Calculated properties

Q: What does DFT-PBEsol give for Ga4AlP5 [I-4]?
A: The hole mass (harmonic mean over directions) is 0.236 m_e.

Q: What does DFT-PBE give for orthorhombic Ti2SnPb3O9 [Cmmm] (at 4.5 GPa)?
A: The theoretical band gap is 2.34 eV.

Q: What does MACE-MPA-0 (machine-learned potential) give for monoclinic PtZrHfP [P21/m]?
A: The bulk modulus is 155 GPa.

Task: estimate the rigid-ion Morse (force field) result for Ba3ZrTi2O9 [P4mm] (-1% uniaxial strain along [001]) (remark: doubtful).
Answer: energy relative to the unstrained cell 0.950 meV/atom and uniaxial stress, positive in tension -2.266 GPa

Q: What does PET-MAD-S 1.6 (machine-learned potential) give for tetragonal Ga4N2PAs [I-42m] (+3% biaxial strain in the (110) plane, other dimensions held)?
A: The energy relative to the unstrained cell is 23.09 meV/atom and the mean in-plane stress, positive in tension is 7.149 GPa.

Task: estimate the optB88-vdW result for tetragonal PbCaTe2 [P4/mmm] (+2.4% biaxial strain in the (001) plane, other dimensions held).
Answer: electron effective mass 0.15 electron masses

Q: What does DFT-PBEsol give for tetragonal Ba2S3 [I41md] (+3% uniaxial strain along [001])?
A: The static dielectric constant is 15.1.

Task: estimate the rev-vdW-DF2 result for PbO [Cmc21] (on the lattice of SnO).
Answer: mean distance to the nearest neighbour 2.271 Å and mean distance from the Pb site to its 4 nearest neighbours 2.362 Å

Q: What does DFT-PBE give for a sheet of Hf2VSe6?
A: The lattice constant a is 3.645 Å, the lattice constant b is 18.95 Å, the mean distance to the nearest neighbour is 2.604 Å, the height between the outermost atoms is 3.226 Å, the shortest distance from V to its first shell of neighbours is 2.559 Å and the longest distance from V to its first shell of neighbours is 2.567 Å.

Q: What does PW91 give for cubic Zn2NiSc [Fm-3m] (on the lattice of TiNiZn2)?
A: The magnetic moment is 0.00 μB per atom.

Task: estimate the r²SCAN0 result for cubic perovskite CdRbCl3 (on the lattice of CsCdCl3).
Answer: theoretical band gap 4.30 eV

Task: estimate the WC result for hexagonal CrN [P-6m2] (on the lattice of WN).
Answer: magnetic moment 0.35 μB per atom

Task: estimate the WC result for monoclinic Mo5W2 [C2/m] (-1.5% uniaxial strain along [001]).
Answer: volume 15.5 Å³ per atom

Q: What does PET-OMat-S+D3(BJ) (machine-learned potential) give for hexagonal Si3As3N [P63/m] (+1.5% biaxial strain in the (0001) plane)?
A: The energy relative to the unstrained cell is 2.357 meV/atom and the mean in-plane stress, positive in tension is 1.362 GPa.

Q: What does DFT-PBEsol give for YNbO4 [P21/c] (+1.2% biaxial strain in the (001) plane)?
A: The energy relative to the unstrained cell is 2.960 meV/atom and the mean in-plane stress, positive in tension is 3.242 GPa.

Q: What does DFT-PBEsol give for trigonal ZnMgAsF [P3m1] (at 2 GPa)?
A: The lowest optical phonon at the zone centre (negative if imaginary) is -120.1 cm⁻¹.

Q: What does DFT-PBE give for tetragonal HfCr2CN2 [I4/mmm] (remark: not the ground state)?
A: The magnetic moment is 0.89 μB per atom.

Q: What does HSEsol give for trigonal PtMoSeTe3 [P3m1]?
A: The theoretical band gap is 0.00 eV.

Q: What does PET-OMAD-S (machine-learned potential) give for trigonal Ga3AsSb2 [P3m1]?
A: The elastic constant C44 is 24.56 GPa, the Poisson's ratio (Hill average) is 0.263, the Vickers hardness (empirical estimate) is 4.435 GPa, the longitudinal speed of sound in a polycrystal is 4.072 km/s, the transverse speed of sound in a polycrystal is 2.311 km/s and the elastic Debye temperature is 256.4 K.

Task: estimate the B3LYP result for Na2O [Fm-3m] (-2.4% uniaxial strain along [111]).
Answer: theoretical band gap 3.72 eV

Q: What does PET-OMat-S (machine-learned potential) give for monoclinic Ru2GeSi [P21]?
A: The bulk modulus is 179 GPa.

Task: estimate the vdW-DF-cx result for orthorhombic Zr2LaKO6 [Pmm2] (remark: doubtful).
Answer: electron effective mass 0.70 electron masses

Task: estimate the TPSS result for Hf2ZrMoN4 [P-6m2] (P-6m2 order with 14% unlike pairs) (remark: doubtful: it includes the strain energy of another functional's geometry).
Answer: energy relative to the P3m1 order 3.174 meV/atom

Task: estimate the PBEsol+U result for rhombohedral Mn2BiSbO6 [R3] (no spin).
Answer: energy relative to the ferromagnetic start 3495 meV per Mn atom

Q: What does DFT (LDA) give for orthorhombic AgIrRu2 [Pmm2] (+1% biaxial strain in the (001) plane)?
A: The density of states within about 0.4 eV of the Fermi level is 1.146 states/eV per atom.

Q: What does HSE06@PBE give for tetragonal CaKI3 [P4/mbm] (on the lattice of KSrI3)?
A: The theoretical band gap is 4.33 eV.

Task: estimate the DFT-PBEsol result for rhombohedral Ga7As6Sb [R3m] (on the lattice of In7As6Sb).
Answer: mean distance to the nearest neighbour 2.633 Å and mean distance from the Ga site to its 4 nearest neighbours 2.664 Å

Q: What does PET-OMAD-S (machine-learned potential) give for monoclinic Cu3In2YO6 [C2/m] (+2.4% uniaxial strain along [001])?
A: The volume is 14.2 Å³ per atom.

Task: estimate the PBE+U result for tetragonal Ni2LaCaO5 [P4/mmm].
Answer: theoretical gap between filled and empty bands at the mesh's k-points, which can be wider than the band gap (0 if under 0.1 eV) 0.00 eV

Task: estimate the PBE+D3(BJ) result for cubic Ag2Mg3Te4 [P-43m].
Answer: lowest optical phonon at the zone centre (negative if imaginary) 24.77 cm⁻¹

Q: What does DFT-PBEsol give for tetragonal AlScY2O6 [P4/mmm] (on the lattice of Bi2ScAlO6) (remark: doubtful)?
A: The hole mass (harmonic mean over directions) is 0.710 m_e.

Q: What does DFT-PBE give for cubic LiPd3 [Pm-3m]?
A: The lowest optical phonon at the zone centre (negative if imaginary) is 133.9 cm⁻¹.